{"formula": "tetragonal Cs₅AsP₄S₁₂", "sg": "P4₂/m", "xc": "r2SCAN with spin–orbit coupling", "r2SCAN band gap with spin-orbit coupling [eV]": 2.51}
{"formula": "Y2AgC", "sg": "R-3m", "xc": "r2SCAN meta-GGA", "interband contribution to ε2 at 3 eV": 9.3, "interband contribution to ε2 at 5 eV": 4.9}
{"formula": "cubic MnCr₂Se₄", "sg": "Fd3̄m", "xc": "r2SCAN meta-GGA", "elastic shear modulus [GPa]": 29.3, "elastic modulus [GPa]": 77.7, "Poisson's ratio (μ)": 0.33, "mass density [g/cm3]": 5.21, "bulk modulus [GPa]": 75.0, "universal anisotropic index": 0.36}
{"formula": "CaLaAg4Si4", "sg": "P4/mmm", "xc": "r2SCAN meta-GGA", "E_f [eV per atom]": -0.40}
{"formula": "orthorhombic BaPdBi₂", "sg": "Cmcm", "xc": "r2SCAN+rVV10", "interband contribution to ε2 at 3 eV": 9.6, "interband contribution to ε2 at 5 eV": 7.3}
{"formula": "tetragonal Y₂RuAu", "sg": "P4/mmm", "xc": "r2SCAN meta-GGA", "V/N [Å³ per atom]": 21.2}
{"formula": "monoclinic ScSi₂", "sg": "C2/m", "xc": "r2SCAN meta-GGA", "scandium electric field gradient (Vzz) [×10²¹ V/m²]": -1.55, "electric field gradient asymmetry η at the scandium nucleus": 0.64, "size of the Sc NMR quadrupolar coupling CQ [MHz]": 8.24, "max. NQR freq. (Sc) [MHz]": 1.69}
{"formula": "orthorhombic Ni₅RhPt₆", "sg": "Immm", "xc": "r2SCAN meta-GGA", "mean Bader atomic volume of nickel [Å3]": 9.9, "mean Bader atomic volume of rhodium [Å3]": 13.6, "mean Bader atomic volume of platinum [Å3]": 16.3}
{"formula": "orthorhombic ScZr₃Al₂", "sg": "Pnma", "xc": "r2SCAN meta-GGA", "interband contribution to ε2 at 3 eV": 15, "interband contribution to ε2 at 5 eV": 7.3}
{"formula": "tetragonal Ta₅NbMo₄", "sg": "P4/mmm", "xc": "r2SCAN meta-GGA", "minimum Ta–Mo interatomic distance [Å]": 2.76, "minimum Ta–Nb interatomic distance [Å]": 2.87}
{"formula": "LiScI4", "sg": "C2/m", "xc": "r2SCAN+rVV10", "effective mass of electrons in the layer plane [m_e]": 0.91, "electron effective mass for density of states calculations [m_e]": 4.9, "CB effective density of states at 300 K [cm^-3]": 2.7e+20, "spacing of the two lowest CBs [eV]": 0.75, "hole eff. mass [m_e]": 1.3, "in-plane mh* [m_e]": 1.0}
{"formula": "Sc6SiAs2S3", "sg": "C2/m", "xc": "r2SCAN meta-GGA", "remark": "metallic, and in good metals electrons carry most of the heat", "bulk modulus divided by modulus of rigidity": 1.45, "longitudinal sound velocity [km/s]": 6.75, "transverse wave speed cT [km/s]": 4.05, "Debye-averaged speed of sound [km/s]": 4.48, "Debye temperature TD [K]": 498, "minimum lattice contribution to the thermal conductivity [W/m·K]": 1.2}
{"formula": "trigonal Sr₃P₂", "sg": "P3̄m1", "xc": "r2SCAN+rVV10", "electron effective mass for density of states calculations [m_e]": 0.79, "CB effective density of states at 300 K [cm^-3]": 1.8e+19, "spacing of the two lowest CBs [eV]": 1.52, "hole eff. mass [m_e]": 0.56, "valence-band density-of-states effective mass [m_e]": 0.85, "effective valence band density of states (300 K) [cm^-3]": 2e+19}
{"formula": "cubic Ba₂CoPaO₆", "sg": "Fm3̄m", "xc": "r2SCAN+U", "energy separation between the two highest valence bands [eV]": 0.00}
{"formula": "Sb2Te", "sg": "Cmcm", "xc": "r2SCAN+rVV10", "interband contribution to ε2 at 0.5 eV": 200, "interband contribution to ε2 at 0.75 eV": 101, "interband contribution to ε2 at 1 eV": 72, "interband contribution to ε2 at 1.25 eV": 38, "interband contribution to ε2 at 1.5 eV": 24, "interband contribution to ε2 at 2 eV": 11}
{"formula": "M'-YTaO4", "sg": "P2/c", "xc": "r2SCAN meta-GGA", "elastic stiffness constant C11 [GPa]": 320, "elastic stiffness constant C12 [GPa]": 92.5, "elastic stiffness constant C13 [GPa]": 126, "elastic stiffness constant C22 [GPa]": 193, "elastic stiffness constant C23 [GPa]": 93.5, "elastic stiffness constant C33 [GPa]": 328}
{"formula": "rhombohedral Na₄Y₃NpSe₈", "sg": "R3̄m", "xc": "r2SCAN+rVV10", "hole effective mass in the ab plane [m_e]": 1.1}
{"formula": "triclinic C₁₀H₁₆O₄S₂", "sg": "P1̄", "xc": "r2SCAN+rVV10", "dE_g/dP [meV/GPa]": -85.6, "computed dE_g/d ln V [eV]": 1.30, "computed logarithmic volume derivative of the minimum direct bandgap [eV]": 0.55, "bulk modulus [GPa]": 15.2}
{"formula": "orthorhombic Cu₃VTe₂Se₂", "sg": "Cmm2", "xc": "HSE06 hybrid DFT", "computed band-gap energy [eV]": 1.25}
{"formula": "SrSn3Se4", "sg": "Cmmm", "xc": "r2SCAN+rVV10", "5s orbital population per Sn atom (occupied states)": 1.9, "tin 5s band centre (filled states only, Fermi level at zero) [eV]": -6.41, "5p orbital population per Sn atom (occupied states)": 1.7, "4p orbital population per Se atom (occupied states)": 4.7, "selenium 4p band centre (filled states only, Fermi level at zero) [eV]": -3.35}
{"formula": "monoclinic C₁₄H₁₀Cl₄Fe₂N₈", "sg": "P2₁/c", "xc": "r2SCAN+rVV10", "electron effective mass m* [m_e]": 25.00}
{"formula": "monoclinic HfZrTiPd₄P₄", "sg": "Pm", "xc": "r2SCAN meta-GGA", "L*": 76, "CIELAB a*": 2, "yellowness (b*)": 4, "CIELAB chroma C*": 4}
{"formula": "monoclinic Tl₂SrMgF₆", "sg": "C2/m", "xc": "r2SCAN meta-GGA", "minimum Mg–F interatomic distance [Å]": 1.99, "minimum Sr–F interatomic distance [Å]": 2.38, "minimum Tl–F interatomic distance [Å]": 2.79}
{"formula": "rhombohedral BaSr₂Zn₂Ge₂", "sg": "R3̄m", "xc": "r2SCAN+rVV10", "interband contribution to ε2 at 0.5 eV": 20, "interband contribution to ε2 at 0.75 eV": 13, "interband contribution to ε2 at 1 eV": 12, "interband contribution to ε2 at 1.25 eV": 13, "interband contribution to ε2 at 1.5 eV": 16, "interband contribution to ε2 at 2 eV": 16}
{"formula": "tetragonal Ca₅Ge₂As", "sg": "I4/mcm", "xc": "r2SCAN meta-GGA", "mean net atomic charge of Ca from Bader analysis [e]": 1.31, "mean net atomic charge of Ge from Bader analysis [e]": -1.96, "mean net atomic charge of As from Bader analysis [e]": -2.23}
{"formula": "Hf2FeNiBi2", "sg": "I-42d", "xc": "r2SCAN with spin–orbit coupling", "hole-band spin splitting [meV]": 19, "linear spin-splitting coefficient for holes [eV Å]": 0.09, "spin-orbit-induced spin splitting in the conduction band [meV]": 2}
{"formula": "monoclinic Pd₇Pt₅", "sg": "C2/m", "xc": "r2SCAN meta-GGA", "interband contribution to ε2 at 0.5 eV": 155, "interband contribution to ε2 at 0.75 eV": 62, "interband contribution to ε2 at 1 eV": 40, "interband contribution to ε2 at 1.25 eV": 30, "interband contribution to ε2 at 1.5 eV": 23, "interband contribution to ε2 at 2 eV": 16}
{"formula": "TaCo3Ga2", "sg": "P-3m1", "xc": "r2SCAN meta-GGA", "interband contribution to ε2 at 3 eV": 26, "interband contribution to ε2 at 5 eV": 12}
{"formula": "hexagonal Pd₆In₂Sb", "sg": "P6̄2m", "xc": "r2SCAN meta-GGA", "interband contribution to ε2 at 0.5 eV": 53, "interband contribution to ε2 at 0.75 eV": 36, "interband contribution to ε2 at 1 eV": 39, "interband contribution to ε2 at 1.25 eV": 23, "interband contribution to ε2 at 1.5 eV": 19, "interband contribution to ε2 at 2 eV": 19}
{"formula": "monoclinic Nd₂Br₃", "sg": "C2/m", "xc": "r2SCAN+rVV10", "effective mass of holes in the b direction [m_e]": 2.2, "hole effective mass along a direction 4° from [101̄] [m_e]": 2.8, "hole effective mass at 20° from the c* axis [m_e]": 6.9}
{"formula": "orthorhombic Sc₂PdZn₅", "sg": "Cmcm", "xc": "r2SCAN meta-GGA", "V/N [Å³ per atom]": 16.7}
{"formula": "monoclinic CaAg₂(SeO₃)₂", "sg": "C2/m", "xc": "r2SCAN meta-GGA", "remark": "elastically unstable", "mass density [g/cm3]": 5.35}